HSE06 + spin-orbit coupling gives the Cd0.625Mg0.375Se/Hg0.5Cd0.5Se heterojunction, (001) orientation, at the in-plane lattice constant of GaSb a conduction band discontinuity ΔE_c (positive if higher in Hg0.5Cd0.5Se) of -1.014 eV, a valence band discontinuity ΔE_v (positive if higher in Cd0.625Mg0.375Se) of -0.517 eV, a calculated energy gap of Cd0.625Mg0.375Se of 2.043 eV and a calculated energy gap of Hg0.5Cd0.5Se of 0.511 eV.
r2SCAN+rVV10 predicts that a lanthanum monotelluride (100) (Fm-3m)/silicon nitride (11-20) (P6_3/m) stack (remark: this method failed a lab check: work of separation) has an ideal work of separation of 2.54 J m-2.
r2SCAN meta-GGA predicts that the a-ZrO2/Sc3Si interface (remark: a learned potential made the glass; this method failed a lab check: effective work function on HfO₂) has an effective workfunction Φ_eff of 3.576 eV.
r2SCAN+rVV10 with HSE06 band edges gives barium antimonate (10-12) (P-31m) on top of bismuth germanate (100) (I-43d) a valence band discontinuity ΔE_v (positive if higher in BaSb2O6) of -0.44 eV.
r2SCAN+rVV10 gives a Cu2SiS3(010) (Cc)/SrZrN2(10-14) (R-3m) stack an ideal work of separation of 1.18 J m-2, a minimum atom–atom distance between film and substrate of 1.70 angstrom and an interfacial dipole of 2.22 eV.
r2SCAN+rVV10 predicts that a scandium antimonide (100) (Fm-3m)/barium germanate (001) (P2_12_12_1) stack (remark: this method failed a lab check: work of separation) has an ideal work of separation of 0.70 J m-2.
HSE06 + spin-orbit coupling gives Zn0.3125Mg0.6875S/AlAs on GaAs(110) (remark: this method failed a lab check: barrier for electrons) a conduction band discontinuity ΔE_c (positive if higher in AlAs) of -0.025 eV.
r2SCAN with HSE06 band edges predicts that ErGa3 on Si(111) (remark: this method failed its lab check; 4f levels left out) has a Schottky barrier to the conduction band of 0.55 eV and a Schottky barrier to the valence band of 0.57 eV.
HSE06 + spin-orbit coupling predicts that Ge/Cd0.1875Mg0.8125S on Ge(110) (remark: this method failed a lab check: barrier for electrons) has a conduction band discontinuity ΔE_c (positive if higher in Cd0.1875Mg0.8125S) of 0.309 eV.
r2SCAN+rVV10 predicts that P-6m2 TaN(10-11) on Pnma SnS(100) (remark: this method failed a lab check: work of separation) has an ideal work of separation of 2.37 J m-2.
Measurements on the interface of AlSb with InAs find a conduction band offset of 1.36 eV (in size, 298 K). Measurements on the interface of InAs with AlSb find a valence band offset of 0.11 eV (AlSb's edge is the higher, 300 K). r2SCAN+rVV10 with dielectric-dependent hybrid r2SCAN band edges predicts that aluminum antimonide (111)B (F-43m) on top of indium arsenide (111)A (F-43m), coincidence cell 4 (remark: not checked against measurements) has a valence band discontinuity ΔE_v (positive if higher in AlSb) of 0.16 eV and a conduction band discontinuity ΔE_c (positive if higher in AlSb) of 1.55 eV.
r2SCAN meta-GGA gives In in place of Ge or Si at the interface of Ge on Si(110) (1.59×10¹⁴ per cm²) a relative energy E_rel on an interior Si lattice site (main interface site taken as zero) of 0.40 eV, a ΔE vs. main interface site (Si site, atomic layer 5 of Si) of 0.39 eV, a dopant energy on the Si lattice site in the third Si atomic layer from the interface, relative to the primary interface site of 0.34 eV, an E(Si site, 2nd atomic layer of Si) − E(main interface site) of 0.33 eV, a substitutional impurity energy in the first atomic plane of silicon, referenced to the principal interfacial site of 0.23 eV and a substitutional impurity energy in the first atomic plane of germanium, referenced to the principal interfacial site of 0.07 eV.